DFT results

## AlN (aluminum nitride), N<sub>i</sub>-Si<sub>Al</sub> complex, charge -1, spin 1/2, about C1 symmetry, nucleus: N with 3 Al at 1.84 to 1.95 Å and 1 Si at 1.85 Å, 1.85 Å from the atom with the most spin
r2SCAN on HSE06 geometries results
remark: this charge is never the stable one; in a test radical the isotropic part was over 25% off the all-electron value
¹⁴N isotropic hyperfine coupling constant: 34.2 MHz
axial part b of the ¹⁴N hyperfine interaction (A∥ = a<sub>iso</sub> + 2b): 2.95 MHz

## GaN (gallium nitride), Cd<sub>Ga</sub>-Cd<sub>Ga</sub> complex, charge -1, spin 1/2, about Cs symmetry, nucleus: N with 2 Ga at 1.89 Å and 2 Cd at 2.19 Å, with the most spin
r2SCAN on HSE06 geometries results
remark: in a test radical the isotropic part was over 25% off the all-electron value
¹⁴N isotropic hyperfine coupling constant: 34.2 MHz
axial part b of the ¹⁴N hyperfine interaction (A∥ = a<sub>iso</sub> + 2b): 24.4 MHz